{"compound": "6R-tantalum diselenide", "method": "rVV10", "near-Fermi-level density of states (DOS, window half-width ≈ 0.4 eV) [states/eV per atom]": 0.578}
{"compound": "Li2PbO3", "system": "(010) film, about 14 Å thick", "method": "HSE06", "E_vac − E_CBM [eV]": 3.8}
{"compound": "Cd2Ba2Se3SO16", "space_group": "P1, triclinic", "method": "r²SCAN", "remark": "doubtful", "harmonic average of the effective mass of holes over crystal directions [m_e]": 3.724}
{"compound": "NaCl-type gallium nitride", "method": "HISS", "theoretical max. energy gap near EF [eV]": 2.676, "theoretical electronic gap between occupied and empty levels [eV]": 2.676, "expt.": "GaN (2H, P63mc): band gap 3.39 eV (300 K)"}
{"compound": "La2PdAs2", "space_group": "P63/mmc", "system": "neutral As-on-Pd antisite, 30-atom cell, from the pure elements", "method": "N12", "remark": "doubtful: it includes the strain energy of another functional's geometry", "E_form [eV]": 1.1}
{"compound": "Ir2TaTi", "space_group": "P4/mmm, tetragonal", "system": "(110) slab, 8.2-Å-thick slab", "method": "r2SCAN+SOC", "remark": "doubtful: it includes the strain energy of another functional's geometry", "E_surf [J/m2]": 2.7}
{"compound": "ErSeI", "space_group": "Pmmn, orthorhombic", "system": "freestanding sheet, layer number N = 1", "method": "r2SCAN+D3(BJ)", "remark": "not the ground state; doubtful: the cells may be in different spin or electronic states, so their differences needn't come from the stated change", "cleavage energy [J/m2]": -0.3}
{"compound": "Sn5Ge11", "space_group": "Cm, monoclinic", "method": "r²SCAN", "near-Fermi-level density of states (DOS, window half-width ≈ 0.4 eV) [states/eV per atom]": 0.069}
{"compound": "Mg7Sb", "space_group": "P-6m2, hexagonal", "system": "In_{Mg} defect (site 2 of 3), 1 in every 42 substituted", "method": "PET-MAD-S 1.6 (machine-learned potential)", "ΔE_sub [eV]": -0.3}
{"compound": "IrTi6Ge2", "space_group": "P-62m, hexagonal", "system": "V_{Ti}[0] defect (14-fold site), 27-atom host supercell, chemical potentials taken from the elemental phases", "method": "PBEsol", "E_form [eV]": 2.5}
{"compound": "NbTaHf2Ge2", "space_group": "Immm, orthorhombic", "system": "(001) slab, 14.7-Å-thick slab", "method": "HSE06", "theoretical band gap [eV]": 0.0}
{"compound": "In6Ir", "space_group": "P4/mmm, tetragonal", "system": "Ni_{Ir} defect, 1 in every 4 substituted", "method": "r2SCAN+rVV10", "ΔE_sub [eV]": 0.3}
{"compound": "LaPt4Zn", "space_group": "F-43m", "system": "Ag substituting for Pt, 1 in 16", "method": "TM", "near-Fermi-level density of states (DOS, window half-width ≈ 0.4 eV) [states/eV per atom]": 0.401}
{"compound": "Cu3Au-type Ni3Mn", "method": "HISS", "near-Fermi-level density of states (DOS, window half-width ≈ 0.4 eV) [states/eV per atom]": 0.338, "spin polarization near the Fermi level [%]": -41.90, "largest atomic spin magnetic moment [Bohr magnetons]": 4.069, "expt.": "ordered moment 3.2 μB (for Mn, ordered alloy)"}
{"compound": "sodium peroxide", "space_group": "P6_3/mmc, hexagonal", "system": "(11-20) slab, 5.5-Å-thick slab", "method": "r2SCAN+D4", "ionization potential [eV]": 3.4}
{"compound": "SnCoNa2O4", "space_group": "P2/m, monoclinic", "system": "Sb_{Sn} defect, 1 in every 4 substituted", "method": "PBEsol", "total spin moment per cell [Bohr magnetons]": 11.06, "largest atomic spin magnetic moment [Bohr magnetons]": 2.419}
{"compound": "W8Ta2Ti", "space_group": "C2/m, monoclinic", "system": "(100) slab, 15.6-Å-thick slab", "method": "r2SCAN+SOC", "workfunction [eV]": 4.1}
{"compound": "CrMgRbF6", "space_group": "P312, trigonal", "system": "(11-20) slab, 5.2-Å-thick slab", "method": "HSE06", "ionization potential [eV]": 8.2}
{"compound": "SnAg2CaS4", "space_group": "I-42m, tetragonal", "system": "Ca_{i}[0] defect, 32-site supercell", "method": "HSE06", "theoretical max. energy gap near EF [eV]": 1.687, "theoretical electronic gap between occupied and empty levels [eV]": 1.687}
{"compound": "Sn5Cu4Au2Pd", "space_group": "P3m1, trigonal", "system": "Mn_{Cu} defect (site 1 of 4), 1 in every 12 substituted", "method": "PBEsol", "remark": "doubtful", "ΔE_sub [eV]": 0.4}
{"compound": "Ga2In3P2As3", "space_group": "Cm, monoclinic", "method": "HSE06", "theoretical max. energy gap near EF [eV]": 0.963, "theoretical electronic gap between occupied and empty levels [eV]": 0.963}
{"compound": "Mg2KCsSbAs", "space_group": "Imm2, orthorhombic", "method": "PET-MAD-S 1.6 (machine-learned potential)", "mean atomic volume [A^3/atom]": 32}
{"compound": "Bi2RuZr6", "space_group": "P31m, trigonal", "method": "r2SCAN+SOC", "near-Fermi-level density of states (DOS, window half-width ≈ 0.4 eV) [states/eV per atom]": 0.861}
{"compound": "Sr4IrO6", "space_group": "R-3c", "method": "BLYP", "largest atomic spin magnetic moment [Bohr magnetons]": 0.579}